Simulation summary

Within r²SCAN+rVV10, a bilayer of WSSe (Se-W-S from the bottom) on WSSe (S-W-Se from the bottom) with its upper layer shifted 1/6 of the cell's long diagonal from AbA AbA stacking (under a vertical pressure of 2 GPa, sites lettered from the bottom, anions in capitals, AbA BcB is at 1/3) (remark: not checked against measurements) is found to have a H − H(AbA BcB) of 72.88 meV per unit cell, a perpendicular distance between facing atomic planes of neighbouring layers of 3.406 angstrom and a change in electrostatic potential from the bottom vacuum to the top vacuum of -10.9 mV.